LaRh2Bi (space group R-3m)
functional: DFT (r2SCAN)
zz component of the La electric-field-gradient tensor in its principal axis system: -11.3 ×10²¹ V/m²
La-site field-gradient asymmetry parameter: 0.00
absolute value of the nuclear quadrupole coupling constant of lanthanum: 56.4 MHz
highest La NQR frequency: 12.1 MHz
zz component of the Rh electric-field-gradient tensor in its principal axis system: 8.23 ×10²¹ V/m²
Rh-site field-gradient asymmetry parameter: 0.00

In3Ho (space group Pm-3m, cubic)
functional: DFT (r2SCAN)
zz component of the Ho electric-field-gradient tensor in its principal axis system: 0.00 ×10²¹ V/m²
zz component of the In electric-field-gradient tensor in its principal axis system: 12.1 ×10²¹ V/m²
In-site field-gradient asymmetry parameter: 0.00
absolute value of the nuclear quadrupole coupling constant of indium: 225 MHz
highest In NQR frequency: 37.5 MHz